Relaxed structures from a DFT study of interstitial C near the interface of nitrided SiO2 on 4H-SiC(11-20)

They can include metastable forms and reference structures, such as a clean host or a free molecule. Learned potentials proposed many of the starting structures, and made any amorphous part.

A periodic cell (C69H4N12O60Si107, charge +1, net moment 1 μB), relaxed in r2SCAN:
252
Lattice="10.6618 0 0 0 10.0772 0 0.2082 1.0451 27.3764" pbc="T T T"
C 2.844 2.223 0.484
Si 2.678 0.223 0.578
Si 1.046 2.944 0.603
N 6.635 4.423 0.638
Si 8.121 0.306 0.731
Si 6.44 2.696 0.703
Si 10.013 5.385 0.698
C 6.353 9.65 0.673
N 0.958 4.704 0.842
Si 6.098 7.831 0.826
Si 0.955 7.894 0.78
N 1.05 9.66 0.838
N 8.003 2.033 0.896
N 10.037 7.143 0.886
C 4.355 5.851 1.061
N 4.455 7.265 1.101
C 0.141 2.169 2.11
Si 3.703 2.897 2.096
C 9.02 4.671 2.139
C 3.682 4.899 2.096
Si 7.247 5.244 2.131
C 7.214 7.145 2.12
Si 0.138 0.281 2.177
Si 5.42 0.302 2.195
C 5.445 2.197 2.186
Si 9.008 2.769 2.163
Si 1.857 5.376 2.203
Si 9.014 7.795 2.181
C 9.03 9.685 2.178
C 3.633 9.793 2.151
C 1.848 7.252 2.268
Si 3.559 7.946 2.386
Si 8.12 0.279 3.736
Si 2.759 0.355 3.719
C 8.129 2.182 3.731
C 2.785 2.264 3.663
Si 0.989 2.826 3.706
Si 6.335 2.805 3.735
C 0.998 4.712 3.74
C 6.322 4.697 3.684
Si 9.877 5.318 3.737
Si 4.544 5.372 3.743
Si 6.32 7.839 3.746
C 6.331 9.732 3.711
C 9.843 7.217 3.759
C 4.535 7.263 3.824
Si 0.955 7.867 3.791
C 0.987 9.766 3.751
Si 0.099 0.304 5.291
Si 5.435 0.295 5.27
C 0.109 2.196 5.257
C 5.435 2.19 5.258
Si 3.659 2.832 5.255
Si 8.99 2.806 5.282
C 3.656 4.716 5.266
C 8.98 4.693 5.266
Si 1.872 5.339 5.288
Si 7.207 5.326 5.258
C 1.867 7.237 5.301
C 7.201 7.221 5.271
Si 8.975 7.846 5.296
Si 3.642 7.874 5.337
C 8.985 9.735 5.279
C 3.647 9.769 5.26
Si 2.757 0.308 6.819
Si 8.092 0.292 6.821
C 2.762 2.2 6.796
C 8.092 2.186 6.815
Si 0.984 2.816 6.813
Si 6.314 2.812 6.81
C 0.981 4.703 6.816
C 6.312 4.702 6.796
Si 4.535 5.339 6.821
Si 9.865 5.33 6.82
C 4.533 7.236 6.848
C 9.864 7.224 6.823
Si 0.977 7.855 6.838
Si 6.309 7.851 6.82
C 0.982 9.745 6.828
C 6.314 9.739 6.804
C 0.09 2.185 8.348
C 5.419 2.189 8.338
C 3.642 4.702 8.35
C 7.201 7.224 8.344
Si 5.421 10.371 8.348
Si 3.642 2.814 8.356
Si 8.974 2.806 8.365
C 8.972 4.695 8.352
Si 1.863 5.331 8.362
Si 7.198 5.33 8.351
C 1.868 7.226 8.36
Si 8.976 7.846 8.362
Si 3.643 7.854 8.383
C 3.642 9.744 8.356
C 8.977 9.736 8.356
Si 0.091 10.37 8.375
C 2.745 2.184 9.899
C 8.076 2.182 9.901
Si 0.965 2.801 9.902
Si 6.299 2.81 9.885
C 0.969 4.69 9.893
C 6.304 4.699 9.885
Si 4.529 5.329 9.896
Si 9.853 5.321 9.902
C 4.538 7.226 9.909
C 9.867 7.216 9.89
Si 0.983 7.842 9.899
Si 6.315 7.847 9.888
C 0.977 9.732 9.92
C 6.309 9.735 9.875
Si 2.753 10.366 9.91
Si 8.086 10.365 9.9
C 5.412 2.191 11.414
C 10.733 2.172 11.436
C 3.646 4.7 11.43
C 8.951 4.683 11.443
Si 1.859 5.31 11.432
Si 7.178 5.328 11.435
C 1.875 7.217 11.416
C 7.204 7.225 11.415
Si 8.99 7.842 11.429
C 8.967 9.734 11.438
Si 5.426 10.366 11.411
Si 3.622 2.808 11.451
Si 8.949 2.789 11.461
Si 3.656 7.842 11.455
C 3.638 9.739 11.452
Si 10.745 10.352 11.476
C 6.317 9.732 12.949
C 2.693 2.183 13.029
C 8.046 2.165 13.035
Si 0.916 2.758 13.011
Si 6.277 2.809 12.977
C 0.954 4.663 12.977
C 6.29 4.699 13.012
Si 4.505 5.328 12.998
Si 9.866 5.321 12.962
C 4.576 7.211 13.017
C 9.91 7.209 12.96
Si 1.017 7.826 12.975
Si 6.342 7.836 12.977
Si 8.093 10.337 13.008
Si 2.729 10.375 13.004
C 0.974 9.714 13.073
N 2.032 7.141 14.238
N 10.6 2.035 14.324
N 5.25 2.176 14.253
N 3.515 4.66 14.311
N 7.343 7.172 14.277
N 9.027 9.614 14.344
Si 1.903 5.406 14.416
Si 8.955 7.851 14.441
Si 5.368 10.489 14.37
Si 9.015 2.798 14.538
Si 3.666 2.907 14.463
C 9.017 4.702 14.55
Si 7.257 5.413 14.471
Si 3.607 7.855 14.48
C 3.67 9.721 14.481
Si 10.618 10.357 14.559
H 3.161 10.08 15.386
O 6.353 10.127 15.588
O 0.938 5.187 15.735
H 8.431 2.298 15.802
O 6.465 4.959 15.809
O 9.659 7.141 15.754
Si 9.997 5.531 15.923
O 4.185 7.329 15.905
O 3.154 2.534 15.981
O 0.447 9.88 16.068
O 4.148 4.679 17.137
Si 5.732 5.054 17.23
Si 6.377 10.002 17.168
Si 3.334 3.311 17.41
O 9.553 5.08 17.419
Si 4.621 7.596 17.434
O 5.101 9.128 17.625
O 7.728 9.267 17.599
Si 0.493 9.939 17.702
O 6.434 1.394 17.792
O 5.823 6.567 17.783
O 0.33 1.414 18.092
O 1.892 3.53 18.083
O 6.407 3.994 18.243
O 1.907 9.407 18.283
O 4.225 2.486 18.497
O 3.403 7.321 18.462
O 10.043 9.103 18.558
Si 5.832 2.557 18.707
Si 0.912 2.611 18.984
Si 9.875 4.999 18.998
Si 8.492 9.224 19.011
Si 2.709 8.481 19.342
O 10.308 3.505 19.437
O 0.438 6.007 19.357
O 7.866 7.973 19.829
O 8.626 5.449 19.945
O 8.223 10.532 19.941
O 3.903 9.312 20.05
O 1.756 2.043 20.242
O 6.295 2.318 20.226
O 1.785 7.868 20.533
Si 0.648 6.757 20.777
Si 8.433 6.824 20.797
Si 7.175 1.169 20.948
O 9.891 7.387 21.26
Si 4.51 9.761 21.465
O 6.091 10.141 21.474
Si 2.238 1.728 21.729
O 3.656 0.979 21.891
O 0.985 5.679 21.954
O 8.05 1.894 22.111
O 7.493 6.559 22.09
O 1.064 10.92 22.436
O 4.271 8.53 22.5
O 2.458 3.076 22.604
O 9.71 3.984 22.811
O 7.019 4.139 22.99
Si 8.317 3.155 23.089
Si 0.179 5.103 23.235
Si 6.819 5.714 23.302
O 5.266 6.228 23.504
Si 4.867 7.799 23.787
O 10.091 6.3 24.02
Si 0.882 10.742 24.03
O 6.343 8.4 24.072
Si 2.216 3.276 24.187
O 1.277 4.58 24.31
O 9.992 10.472 24.376
O 1.882 9.583 24.529
O 8.456 2.548 24.597
O 1.365 2.026 24.775
O 7.595 5.903 24.755
O 3.605 3.384 25.011
O 3.973 8.186 25.112
Si 8.813 1.104 25.22
Si 9.047 6.514 25.207
O 8.741 8.1 25.347
Si 7.266 8.708 25.313
O 7.435 10.297 25.277
Si 2.843 9.19 25.76
O 4.697 5.389 26.199
Si 4.236 3.8 26.433
O 9.577 5.989 26.633
O 3.418 10.518 26.588
O 6.463 7.962 26.688
O 9.238 1.146 26.771
O 5.743 3.21 26.791
H 0.499 3.671 26.757
O 1.918 8.395 26.819
Si 5.63 6.276 27.169
H 6.041 11.068 27.163

A periodic cell (C69H4N12O60Si107, charge +1, net moment 1 μB), relaxed in r2SCAN:
252
Lattice="10.6618 0 0 0 10.0772 0 0.2082 1.0451 27.3764" pbc="T T T"
C 2.477 1.963 0.326
Si 2.474 0.08 0.4
Si 0.798 2.857 0.566
Si 8.013 0.434 0.707
Si 6.332 2.955 0.729
Si 4.64 5.371 0.735
Si 9.94 5.365 0.681
Si 6.204 7.897 0.716
C 6.272 9.779 0.708
N 0.881 4.605 0.844
N 6.271 4.706 0.83
Si 0.905 7.762 0.754
N 0.926 9.518 0.827
N 7.882 2.185 0.876
N 4.621 7.134 0.874
N 9.985 7.104 0.915
Si 3.109 1.961 2.07
C 10.676 2.105 2.129
C 4.215 3.27 2.111
C 8.936 4.672 2.13
C 3.541 9.856 2.093
Si 0.038 0.205 2.165
Si 5.382 0.39 2.199
Si 8.899 2.788 2.185
C 3.76 4.697 2.235
Si 1.877 5.21 2.19
Si 7.181 5.338 2.192
C 1.896 7.126 2.204
C 7.191 7.222 2.158
Si 3.641 7.79 2.192
Si 8.967 7.806 2.186
C 8.93 9.711 2.152
C 5.452 2.389 2.268
Si 8.061 0.28 3.741
Si 0.849 2.743 3.747
C 0.951 4.631 3.737
Si 9.825 5.284 3.728
C 9.816 7.178 3.75
Si 6.3 7.86 3.736
C 0.882 9.636 3.738
C 6.261 9.764 3.715
Si 2.622 0.153 3.82
C 2.552 2.006 3.812
C 8.084 2.177 3.768
Si 6.338 2.854 3.823
C 6.323 4.734 3.774
Si 4.547 5.358 3.795
C 4.518 7.259 3.762
Si 0.941 7.755 3.754
Si 10.692 0.24 5.299
Si 5.384 0.277 5.283
C 10.681 2.137 5.3
C 5.375 2.17 5.279
Si 3.594 2.77 5.255
Si 8.932 2.783 5.321
C 3.613 4.663 5.271
C 8.95 4.672 5.284
Si 1.832 5.277 5.288
Si 7.185 5.333 5.309
C 1.838 7.174 5.286
C 7.169 7.225 5.279
Si 3.615 7.809 5.313
Si 8.947 7.817 5.295
C 3.608 9.687 5.292
C 8.922 9.703 5.279
Si 2.71 0.261 6.838
Si 8.04 0.262 6.832
C 2.717 2.155 6.811
C 8.031 2.156 6.838
Si 0.937 2.77 6.829
Si 6.26 2.788 6.84
C 0.946 4.657 6.823
C 6.279 4.677 6.826
Si 4.497 5.289 6.836
Si 9.836 5.298 6.83
C 4.501 7.184 6.832
C 9.833 7.192 6.824
Si 0.946 7.807 6.83
Si 6.274 7.826 6.826
C 0.938 9.698 6.827
C 6.261 9.713 6.814
C 7.168 7.196 8.35
C 10.71 2.148 8.363
C 5.373 2.158 8.36
Si 3.599 2.778 8.372
Si 8.932 2.776 8.381
C 3.606 4.664 8.363
C 8.939 4.665 8.362
Si 1.83 5.292 8.368
Si 7.165 5.302 8.371
C 1.836 7.187 8.355
Si 3.61 7.813 8.376
Si 8.944 7.815 8.366
C 3.603 9.705 8.365
C 8.937 9.704 8.361
Si 5.379 10.342 8.362
Si 10.713 10.332 8.382
C 2.708 2.151 9.913
C 8.04 2.152 9.915
Si 0.929 2.769 9.913
Si 6.264 2.781 9.902
C 0.938 4.658 9.899
C 6.273 4.669 9.9
Si 4.498 5.297 9.905
Si 9.823 5.291 9.91
C 4.508 7.194 9.906
C 9.837 7.186 9.892
Si 0.953 7.809 9.9
Si 6.284 7.819 9.895
C 0.943 9.699 9.924
C 6.274 9.706 9.882
Si 2.718 10.332 9.921
Si 8.052 10.335 9.91
C 10.703 2.143 11.445
C 5.38 2.163 11.426
C 3.619 4.671 11.437
C 8.924 4.656 11.45
Si 1.833 5.282 11.436
Si 7.151 5.302 11.446
C 1.848 7.189 11.417
C 7.177 7.198 11.418
Si 8.964 7.814 11.434
C 8.938 9.706 11.445
Si 5.396 10.339 11.422
Si 3.591 2.78 11.463
Si 8.919 2.761 11.473
Si 3.629 7.814 11.457
C 3.61 9.711 11.46
Si 10.716 10.323 11.484
C 8.02 2.14 13.046
C 2.667 2.158 13.041
Si 0.891 2.735 13.019
Si 6.251 2.785 12.988
C 0.932 4.639 12.979
C 6.266 4.675 13.019
Si 4.482 5.304 13.004
Si 9.845 5.297 12.966
C 4.552 7.186 13.016
C 9.887 7.185 12.961
Si 0.995 7.802 12.979
Si 6.318 7.811 12.983
C 6.292 9.706 12.955
Si 8.069 10.313 13.02
Si 2.705 10.351 13.014
C 0.95 9.69 13.079
N 2.014 7.119 14.24
N 10.575 2.016 14.329
N 5.225 2.154 14.26
N 3.492 4.638 14.314
N 7.323 7.15 14.279
Si 1.883 5.384 14.417
Si 8.935 7.83 14.446
N 9.011 9.592 14.352
Si 5.348 10.468 14.38
Si 8.992 2.778 14.547
Si 3.644 2.886 14.475
Si 7.243 5.39 14.472
Si 3.59 7.833 14.486
C 3.65 9.699 14.488
C 9 4.681 14.55
Si 10.601 10.34 14.57
H 3.141 10.054 15.395
O 6.354 10.122 15.584
O 0.92 5.165 15.732
H 8.41 2.281 15.812
O 6.466 4.924 15.81
O 9.645 7.121 15.753
Si 9.981 5.51 15.925
O 4.186 7.318 15.905
O 3.143 2.526 15.997
O 0.451 9.895 16.077
O 4.163 4.679 17.13
Si 5.747 5.043 17.235
Si 6.4 10.008 17.166
Si 3.34 3.32 17.417
O 9.544 5.06 17.417
Si 4.646 7.587 17.43
O 5.137 9.114 17.621
O 7.776 9.314 17.584
Si 0.542 9.96 17.713
O 6.425 1.402 17.783
O 5.852 6.561 17.764
O 0.406 1.431 18.122
O 1.903 3.578 18.08
O 6.414 3.991 18.257
O 1.962 9.414 18.262
O 4.226 2.494 18.506
O 3.435 7.317 18.465
O 10.088 9.131 18.562
Si 5.834 2.555 18.718
Si 0.952 2.652 19.007
Si 9.881 5.007 18.996
Si 8.535 9.264 19.002
O 0.449 6.018 19.333
Si 2.751 8.49 19.338
O 10.323 3.517 19.443
O 7.909 8.006 19.799
O 8.627 5.473 19.921
O 8.271 10.572 19.934
O 3.949 9.306 20.054
O 6.304 2.309 20.231
O 1.834 2.152 20.265
O 1.802 7.891 20.509
Si 0.68 6.766 20.755
Si 8.452 6.851 20.774
Si 7.212 1.18 20.955
O 9.919 7.378 21.25
Si 4.57 9.758 21.466
O 6.157 10.12 21.46
Si 2.371 1.822 21.733
O 3.756 1.016 21.852
O 1.063 5.695 21.922
O 7.484 6.624 22.043
O 8.068 1.929 22.118
O 1.184 0.966 22.45
O 4.303 8.556 22.52
O 2.674 3.151 22.619
O 9.69 4.095 22.619
O 7.012 4.194 22.909
Si 8.336 3.256 23.009
Si 0.189 5.118 23.161
Si 6.85 5.765 23.27
O 5.307 6.257 23.52
Si 4.92 7.821 23.808
O 10.191 6.319 23.994
Si 1.036 10.807 24.035
O 6.343 8.5 24.103
Si 2.337 3.353 24.184
O 1.178 4.459 24.255
O 10.153 10.73 24.435
O 1.847 9.489 24.471
O 8.588 2.792 24.556
O 7.679 5.948 24.667
O 1.737 1.98 24.808
O 8.872 8.231 25.026
O 7.568 10.516 24.955
O 3.604 3.773 25.092
Si 9.086 6.63 25.105
O 3.939 8.079 25.092
Si 8.893 1.331 25.16
Si 7.431 8.933 25.178
Si 2.778 9.026 25.697
O 3.34 10.344 26.547
Si 4.002 4.006 26.635
O 9.519 6.114 26.586
O 6.947 8.482 26.65
O 9.143 1.3 26.758
H 10.794 3.683 26.779
O 1.82 8.27 26.765
O 5.554 3.492 26.883
O 4.067 5.631 26.893
H 5.958 1.071 27.175

A periodic cell (C69H4N12O60Si107, charge +1, net moment 1 μB), relaxed in r2SCAN:
252
Lattice="10.6618 0 0 0 10.0772 0 0.2082 1.0451 27.3764" pbc="T T T"
C 2.731 2.143 0.531
Si 2.625 0.183 0.563
Si 0.939 2.88 0.586
Si 9.945 5.399 0.583
Si 8.005 0.397 0.731
N 0.834 4.648 0.73
Si 6.181 7.807 0.71
Si 0.905 7.869 0.735
C 6.289 9.68 0.712
Si 4.402 5.358 0.802
N 0.993 9.627 0.823
Si 6.218 2.765 0.92
N 4.578 7.074 0.911
N 9.983 7.147 0.853
N 7.825 2.159 0.951
N 5.966 4.577 1.439
C 9.045 4.654 2.044
C 0.06 2.131 2.109
C 3.319 4.643 2.108
Si 1.655 5.287 2.132
C 3.582 9.679 2.116
C 8.969 9.694 2.144
Si 0.08 0.246 2.159
Si 5.351 0.22 2.224
Si 3.521 2.741 2.198
Si 8.943 2.76 2.18
Si 7.412 5.352 2.244
C 1.813 7.169 2.195
C 7.215 7.178 2.156
Si 3.578 7.801 2.198
Si 8.992 7.813 2.164
C 5.307 2.092 2.325
C 5.612 4.723 2.949
Si 4.118 5.372 3.636
Si 2.701 0.228 3.716
Si 8.098 0.191 3.743
C 2.674 2.124 3.728
Si 0.905 2.754 3.724
C 0.9 4.647 3.737
Si 9.823 5.282 3.744
C 9.812 7.18 3.741
Si 6.266 7.767 3.748
C 0.926 9.691 3.735
C 6.284 9.66 3.738
C 8.146 2.065 3.759
Si 6.379 2.642 3.805
C 6.751 4.506 3.756
C 4.436 7.22 3.754
Si 0.933 7.802 3.751
Si 0.061 0.232 5.293
Si 5.392 0.229 5.287
C 0.065 2.125 5.283
C 5.397 2.139 5.296
Si 8.965 2.741 5.314
Si 3.605 2.755 5.262
C 3.582 4.648 5.257
C 8.983 4.636 5.308
Si 1.79 5.277 5.292
C 1.817 7.175 5.283
C 7.161 7.155 5.279
Si 3.586 7.824 5.306
Si 8.943 7.784 5.296
C 3.603 9.705 5.267
C 8.95 9.662 5.292
Si 7.226 5.269 5.354
C 2.732 2.142 6.815
C 8.054 2.129 6.835
Si 0.953 2.753 6.828
Si 6.278 2.757 6.845
C 0.953 4.641 6.834
C 6.271 4.645 6.831
Si 4.496 5.288 6.806
Si 9.851 5.271 6.847
C 4.493 7.181 6.818
C 9.832 7.164 6.827
Si 0.941 7.798 6.833
Si 6.272 7.795 6.824
C 0.949 9.686 6.83
C 6.276 9.682 6.817
Si 2.722 10.327 6.827
Si 8.056 10.31 6.831
C 3.617 4.652 8.347
C 7.167 7.172 8.349
C 5.386 2.135 8.362
C 10.721 2.132 8.361
Si 3.613 2.763 8.37
Si 8.943 2.754 8.382
C 8.94 4.642 8.367
Si 1.841 5.279 8.369
Si 7.165 5.28 8.376
C 1.838 7.173 8.354
Si 3.612 7.801 8.372
Si 8.945 7.794 8.367
C 3.611 9.69 8.36
C 8.946 9.683 8.364
Si 5.389 10.319 8.362
Si 10.722 10.316 8.381
C 2.718 2.137 9.911
C 8.048 2.133 9.915
Si 0.938 2.754 9.911
Si 6.271 2.761 9.903
C 0.944 4.643 9.897
C 6.276 4.65 9.903
Si 4.504 5.282 9.898
Si 9.828 5.273 9.912
C 4.511 7.179 9.902
C 9.84 7.169 9.892
Si 0.956 7.794 9.899
Si 6.287 7.801 9.894
C 0.95 9.684 9.924
C 6.281 9.687 9.884
Si 2.725 10.318 9.916
Si 8.059 10.316 9.91
C 5.386 2.147 11.427
C 10.709 2.129 11.443
C 8.928 4.64 11.45
C 3.623 4.658 11.431
Si 1.837 5.268 11.435
Si 7.155 5.286 11.446
C 1.852 7.174 11.416
C 7.18 7.182 11.418
Si 8.967 7.799 11.434
C 8.944 9.691 11.445
Si 5.401 10.323 11.421
Si 8.925 2.745 11.472
Si 3.597 2.766 11.461
Si 3.632 7.8 11.455
C 3.614 9.697 11.457
Si 10.721 10.309 11.483
C 2.67 2.146 13.039
C 8.023 2.126 13.045
Si 0.895 2.722 13.016
Si 6.255 2.772 12.988
C 0.935 4.626 12.978
C 6.269 4.661 13.018
Si 4.485 5.291 13
Si 9.848 5.283 12.965
C 4.555 7.173 13.015
C 9.891 7.171 12.96
Si 0.998 7.789 12.978
Si 6.321 7.798 12.981
C 6.296 9.693 12.955
Si 2.708 10.338 13.011
Si 8.072 10.299 13.018
C 0.954 9.677 13.079
N 2.017 7.106 14.24
N 10.578 2.005 14.326
N 5.226 2.143 14.259
N 3.495 4.627 14.31
N 7.326 7.138 14.277
Si 1.885 5.372 14.415
Si 8.938 7.818 14.444
N 9.013 9.579 14.35
Si 5.349 10.457 14.377
Si 8.995 2.766 14.545
Si 3.646 2.875 14.474
C 9.001 4.668 14.547
Si 7.244 5.379 14.471
Si 3.592 7.822 14.485
C 3.652 9.688 14.485
Si 10.602 10.33 14.568
H 3.143 10.043 15.391
O 6.354 10.115 15.581
O 0.92 5.153 15.73
H 8.415 2.269 15.811
O 6.462 4.923 15.808
O 9.647 7.11 15.751
Si 9.98 5.498 15.919
O 4.188 7.318 15.908
O 3.143 2.522 15.998
O 0.446 9.895 16.079
O 4.157 4.681 17.126
Si 5.741 5.044 17.232
Si 6.401 10.015 17.164
Si 3.334 3.322 17.416
O 9.53 5.044 17.405
Si 4.646 7.591 17.433
O 5.147 9.114 17.628
O 7.789 9.341 17.576
Si 0.537 9.97 17.713
O 6.413 1.41 17.777
O 5.848 6.56 17.767
O 0.395 1.443 18.121
O 1.897 3.583 18.079
O 6.408 3.995 18.255
O 1.962 9.431 18.254
O 4.217 2.501 18.51
O 3.433 7.33 18.467
O 10.089 9.142 18.572
Si 5.826 2.561 18.716
Si 0.943 2.662 19.007
Si 9.866 5.013 18.985
Si 8.533 9.279 19
O 0.422 6.044 19.303
Si 2.744 8.505 19.333
O 10.319 3.532 19.447
O 7.888 8.015 19.773
O 8.61 5.478 19.909
O 8.263 10.579 19.943
O 3.935 9.324 20.054
O 6.3 2.321 20.227
O 1.817 2.162 20.27
O 1.78 7.908 20.494
Si 0.653 6.786 20.727
Si 8.426 6.861 20.75
Si 7.202 1.193 20.957
O 9.892 7.393 21.229
Si 4.551 9.782 21.466
O 6.138 10.14 21.461
Si 2.351 1.846 21.742
O 3.734 1.036 21.854
O 1.033 5.701 21.881
O 7.442 6.638 22.008
O 8.053 1.945 22.122
O 1.157 1.013 22.474
O 4.281 8.585 22.524
O 2.666 3.179 22.62
O 9.691 4.093 22.657
O 6.996 4.216 22.901
Si 8.316 3.27 23.02
Si 0.188 5.146 23.146
Si 6.812 5.791 23.244
O 5.279 6.303 23.528
Si 4.914 7.878 23.819
O 10.171 6.358 23.952
O 6.357 8.542 24.069
Si 1.014 10.876 24.066
Si 2.336 3.408 24.182
O 1.225 4.564 24.241
O 1.89 9.606 24.511
O 10.129 10.75 24.459
O 8.537 2.793 24.566
O 7.652 5.987 24.63
O 1.669 2.078 24.824
O 8.861 8.262 25.018
O 3.633 3.762 25.084
Si 9.061 6.661 25.053
O 3.981 8.208 25.121
O 7.542 10.519 25.067
Si 8.872 1.35 25.195
Si 7.407 8.927 25.198
Si 2.836 9.177 25.74
O 9.444 6.125 26.538
Si 4.064 4.026 26.608
O 6.894 8.356 26.634
O 3.394 10.487 26.599
H 0.405 3.562 26.744
O 9.155 1.364 26.787
O 4.199 5.665 26.798
O 1.877 8.378 26.778
O 5.634 3.569 26.893
H 5.955 11.062 27.195
